Computed values

formula  method  remark  result
Zn-Si-Sn-W-O glass (cation ratio Zn:Si:Sn:W = 47:21:17:15)  r2SCAN+rVV10  a learned potential made the glass  material density 5.46 g/cm³
Ti-La-O glass (cation ratio Ti:La = 67:33)  r2SCAN+rVV10  a learned potential made the glass  material density 4.956 g/cm³; Young modulus 106.205 GPa; average cation coordination number 6.468; avg. bond length 2.193 Å; energy of formation from the elements -3.522 eV/atom
Al-doped TiO2 glass (21 cation % Al)  r2SCAN+rVV10  a learned potential made the glass  material density 3.75 g/cm³
amorphous Si72Al19B9 oxynitride with 65% N  r2SCAN+rVV10  a learned potential made the glass  material density 2.854 g/cm³; Young modulus 186.690 GPa; average cation coordination number 3.909; avg. bond length 1.718 Å; energy of formation from the elements -1.676 eV/atom
nickel-gold-phosphorus glass (61 at.% Ni, 22 at.% Au and 17 at.% P)  r2SCAN meta-GGA  a learned potential made the glass; the alloy has partly unmixed  material density 11.1 g/cm³
zirconium-copper glass (52 at.% Zr and 48 at.% Cu)  r2SCAN meta-GGA  a learned potential made the glass  material density 7.345 g/cm³; mean coordination 12.09; avg. bond length 2.916 Å; energy of formation from the elements -0.046 eV/atom
germanium-tellurium-selenium glass (5 at.% Ge, 10 at.% Te and 85 at.% Se)  r2SCAN+rVV10  a learned potential made the glass  material density 4.402 g/cm³; Young modulus 12.694 GPa; mean coordination 2.120; avg. bond length 2.409 Å; energy of formation from the elements 0.050 eV/atom
Sn-In-Al-O glass (cation ratio Sn:In:Al = 49:31:20)  r2SCAN+rVV10  a learned potential made the glass  material density 6.14 g/cm³
tungsten-zinc glass (76 at.% W and 24 at.% Zn)  r2SCAN meta-GGA  a learned potential made the glass  material density 16.339 g/cm³; mean coordination 12.56; avg. bond length 2.823 Å; energy of formation from the elements 0.402 eV/atom
Sn-Zn-Hf-O glass (cation ratio Sn:Zn:Hf = 68:23:9)  r2SCAN+rVV10  a learned potential made the glass  material density 6.62 g/cm³
iron-cobalt-boron-carbon glass (66 at.% Fe, 8 at.% Co, 17 at.% B and 9 at.% C)  r2SCAN meta-GGA  a learned potential made the glass  material density 7.33 g/cm³
Al37.6Si6.6O27.9N27.9 glass  r2SCAN+rVV10  a learned potential made the glass  material density 3.10 g/cm³
amorphous Al63Si32B5 oxynitride with 33% N  r2SCAN+rVV10  a learned potential made the glass  material density 2.966 g/cm³; Young modulus 156.481 GPa; average cation coordination number 4.165; avg. bond length 1.775 Å; energy of formation from the elements -2.407 eV/atom
iron-boron glass (69 at.% Fe and 31 at.% B)  r2SCAN meta-GGA  a learned potential made the glass  material density 7.117 g/cm³; mean coordination 11.84; avg. bond length 2.399 Å; energy of formation from the elements -0.022 eV/atom
germanium-phosphorus-tellurium glass (39 at.% Ge, 5 at.% P and 56 at.% Te)  r2SCAN+rVV10  a learned potential made the glass  material density 5.395 g/cm³; Young modulus 28.321 GPa; mean coordination 2.867; avg. bond length 2.666 Å; energy of formation from the elements 0.063 eV/atom
Sn-Ga-Zn-O glass (cation ratio Sn:Ga:Zn = 46:35:19)  r2SCAN+rVV10  a learned potential made the glass  material density 6.07 g/cm³